Simulation summary

Crystal; Case; Functional; Remark; Initial-state gallium 1s core-electron binding energy minus its mean value in the film without defects [eV]; Initial-state contribution to the Ga 1s binding energy shift, referenced to the same atom with no defect present [eV]
InGaZnO4 in the amorphous phase; "Ga atom (bonded to 5 O; 3.62 Å from the defect) at an O vacancy (charge +2; the missing O was bonded to 2 In, 1 Ga and 1 Zn; nearest metals In at 2.3 Å, Zn at 2.4 Å, In at 2.5 Å, Ga at 2.8 Å and Zn at 3.3 Å)"; DFT (r2SCAN); "not checked against measurements; a learned potential made the glass; without the cell's charged background, about 0.2 eV higher per unit of positive charge; with the core hole its sign may differ"; -0.42; -0.10